DFT results

## Al3Cu (I4/mmm)
r2SCAN results
D(E$_{F}$): 0.329 states/eV per atom
mean Fermi speed: 13.14 10⁵ m/s

## AuBiTe$_{2}$O$_{8}$ (P2), under 4 GPa
PBEsol results
maximum distance from Au to its first-shell neighbors: 2.221 Å
change in cell volume: -10.88 %

## NbAs (niobium monoarsenide) (P$\bar{6}$m2)
PBE results
formation energy per atom: -0.68 eV/atom

## ZnSnS$_{2}$ (P4mm)
LDA results
mean Fermi speed: 4.725 10⁵ m/s
C11: -13.42 GPa
C12: 224.8 GPa
C13: 16.01 GPa
C33: 28.96 GPa
C44: 2.03 GPa

## tetragonal BaTiO3 (P4mm), -1.2% uniaxial strain along [001]
rigid-ion Morse (force field) results
remark: doubtful
lowest zone-center optical phonon frequency (negative if imaginary): 192.4 cm-1

## Cr3Si-type V$_{3}$As, +1% biaxial strain parallel to (110)
B3LYP results
calculated band gap: 0.00 eV
measured: unstrained V3As (A15, Pm-3n): band gap = 0 eV (a metal, no gap)

## CsAg$_{3}$O$_{2}$ (P$\bar{3}$m1)
GLLB-SC results
reciprocal of the direction-averaged inverse hole effective mass: 0.984 m₀

## WTiP$_{2}$I$_{2}$ (P$\bar{6}$m2)
rev-vdW-DF2 results
mean density of states in a window of roughly ±0.2 eV centred on E$_{F}$: 1.377 states/eV per atom

## Ga$_{4}$PbSi (R3m), -1% [0001] uniaxial strain
PBEsol results
atomic volume: 20.7 Å³/atom

## monoclinic hafnium(IV) oxide
GLLB-SC results
electron band mass: 1.42 m₀

## Ga$_{2}$Al$_{2}$GeO$_{8}$ (C2/m)
MACE-MPA-0 (machine-learned potential) results
G$_{VRH}$: 79.05 GPa
modulus of elasticity (Hill average): 203.8 GPa
Voigt-Reuss-Hill Poisson ratio ν$_{VRH}$: 0.289
polycrystalline longitudinal elastic wave velocity v$_{l}$: 7.587 km/s
v$_{t}$ (polycrystal): 4.133 km/s
θ$_{D}$ from elastic constants: 619.5 K

## chalcopyrite-type zinc tin diphosphide, +1.5% [001] uniaxial strain
SevenNet-0 (machine-learned potential) results
atomic volume: 23.4 Å³/atom